| Compound | Symmetry | Case | Functional | Remark | Result |
|---|---|---|---|---|---|
| alpha-quartz silicon(IV) oxide | - | substitutional germanium on the silicon site paired with substitutional zirconium on the silicon site, overall spin moment 0 μB when the defect charge is 0, 1 μB when it is -1 | r²SCAN | the same atoms are lower as another defect; the pair isn't bound at some charges; one vibration describes it poorly; such values missed their lab check | HR factor, q = 0, starting at the q = -1 geometry 140; accepting-mode phonon energy ħΩ for charge state 0, along the 0/-1 configuration coordinate 20 meV; accepting-mode phonon energy ħΩ for charge state -1, along the 0/-1 configuration coordinate 23 meV; PL FWHM (0 K, hole capture, initial charge -1) 0.63 eV |
| wurtzite AlN | P63mc | C on Al's site, net spin 0 μB at charge -1 and 1 μB at charge -2, in a metastable form at charge -1 | HSE | it has rearranged away from the named sites; one charge is never the lowest (negative U); one vibration describes it poorly; such values missed their lab check | HR factor, q = -1, starting at the q = -2 geometry 23; accepting-mode phonon energy ħΩ for charge state -1, along the -1/-2 configuration coordinate 70 meV; accepting-mode phonon energy ħΩ for charge state -2, along the -1/-2 configuration coordinate 41 meV; PL FWHM (0 K, hole capture, initial charge -2) 0.39 eV |
| β-Ga2O3 | C2/m | P on O's site, on the O site with 4 Ga neighbours at a mean 2.01 Å, and after taking an electron on the O site with 3 Ga neighbours at a mean 1.87 Å, net spin 0 μB at charge +7 and 1 μB at charge +6 | HISS | it has rearranged away from the named sites; the same atoms are lower as another defect; one charge is never the lowest (negative U); an unsure charge correction; one vibration describes it poorly; such values missed their lab check | HR factor, q = +7, starting at the q = +6 geometry 75; accepting-mode phonon energy ħΩ for charge state +7, along the +7/+6 configuration coordinate 33 meV; accepting-mode phonon energy ħΩ for charge state +6, along the +7/+6 configuration coordinate 29 meV |
| cubic red copper oxide | Pn-3m | hydrogen interstitial, N↑ − N↓ equivalent to 1 μB at q = 0 and 0 μB at q = -1, higher-lying local minimum at q = 0 | r²SCAN | one vibration describes it poorly; such values missed their lab check | HR factor, q = 0, starting at the q = -1 geometry 6.4; accepting-mode phonon energy ħΩ for charge state 0, along the 0/-1 configuration coordinate 12 meV; HR factor, q = -1, starting at the q = 0 geometry 5.6; accepting-mode phonon energy ħΩ for charge state -1, along the 0/-1 configuration coordinate 14 meV; full width at half maximum of the emission band at 0 K for electron capture at charge 0 0.12 eV |
| 4H-carborundum | - | substitutional boron on the carbon site paired with a hydrogen interstitial, quasi-cubic C site, spin moment 1 μB in charge state -1 and 0 μB in charge state -2 | DD-r2SCAN | one charge is never the lowest (negative U); the pair isn't bound at some charges; one vibration describes it poorly; such values missed their lab check | HR factor, q = -1, starting at the q = -2 geometry 10; accepting-mode phonon energy ħΩ for charge state -1, along the -1/-2 configuration coordinate 89 meV; accepting-mode phonon energy ħΩ for charge state -2, along the -1/-2 configuration coordinate 104 meV; PL FWHM (0 K, hole capture, initial charge -2) 0.47 eV |
| cubic Y2O3 | Ia-3 | Ge on Y's site, on the Y site with 6 O neighbours at a mean 2.28 Å, net spin 0 μB at charge +1 and 1 μB at charge 0 | r²SCAN | one charge is never the lowest (negative U); one vibration describes it poorly; from an extrapolated curve; such values missed their lab check | HR factor, q = 0, starting at the q = +1 geometry 57 |
| wurtzite zinc monoxide | P6_3mc | substitutional selenium on the oxygen site, overall spin moment 0 μB when the defect charge is +2, 1 μB when it is +1 | HISS | one vibration describes it poorly; from an extrapolated curve; such values missed their lab check | HR factor, q = +2, starting at the q = +1 geometry 38; HR factor, q = +1, starting at the q = +2 geometry 87 |